DFT results

pair of bare Cu(111) and, as its reference, amorphous HfO₂ with 6.7 OH/nm², initial uptake of methoxo(methyl)bis(methylcyclopentadienyl)hafnium after the inhibitor butylphosphonic acid (100 Pa; a full layer wherever it stays), at 10 Pa precursor | transition-state theory on optB88-vdW//r2SCAN+rVV10 (no better than guessing on published processes) (remark: r2SCAN+rVV10 missed its lab check on sticking probabilities; first steps on ideal surfaces, not a film's selectivity; one patch of a glass that a learned potential made; the limits are for a further step that takes 1 s or no time; this approach missed its lab check on selectivity; uptake on Cu(111) is rough; uptake on HfO2 is rough) | lower bound on the base-10 logarithm of the uptake rate on Cu(111) relative to HfO₂ at 150 °C -36.1 | lower bound on the base-10 logarithm of the uptake rate on Cu(111) relative to HfO₂ at 250 °C -31.7 | lower bound on the base-10 logarithm of the uptake rate on Cu(111) relative to HfO₂ at 350 °C -28.6 | upper limit of the log10 uptake-rate ratio Cu(111)/HfO₂ at 150 °C -28.6 | upper limit of the log10 uptake-rate ratio Cu(111)/HfO₂ at 250 °C -23.1 | upper limit of the log10 uptake-rate ratio Cu(111)/HfO₂ at 350 °C -19.3